DFT results

formula	symmetry	theory	remark	result
Mg2AuGa3	Pmm2	PET-OMat-S (machine-learned potential)	doubtful: it relaxed to a cell whose proportions differ from the given one's by over 8%	minimum optical phonon frequency ω_min at the Γ point (imaginary modes negative) 38.73 1/cm
Cd3Hg4Se2Te5	R3m	PET-OMat-S (machine-learned potential)	-	C44 12.32 GPa; Poisson's ratio νH in the Hill approximation 0.324; longitudinal wave velocity of the polycrystalline aggregate 2.879 km s⁻¹; isotropic aggregate VS 1.468 km s⁻¹; elastic-constant Debye temperature TD 149.9 K